DFT results

Formula, Case, Functional, Remark, Bader charge of C (ground state) [e], "Bader charge of C (with the core hole, counting its charge) [e]", Adsorbate's gain of Bader electrons with the core hole (which overstates the charge transfer)
"Mo(110), with half a layer of O in threefold hollows (2×1)", "C atom (in C2H5; bonded to 3 H and C) of reacted GaEt3 (split into C4H10Ga (on O) and C2H5 (on Mo)), coverage 0.89 per nm²", r2SCAN on r2SCAN+rVV10 geometries, other products may be lower, -0.01, -1.13, 0.45
bare W(110), "C atom (in CH3; bonded to 3 H, and to 3 W of the surface) of the adsorbed product of the step AlMe3 → AlMe2* + Me*, coverage 0.88 per nm²", r2SCAN on r2SCAN+rVV10 geometries, the product may have lower forms, -0.62, -1.32, 0.64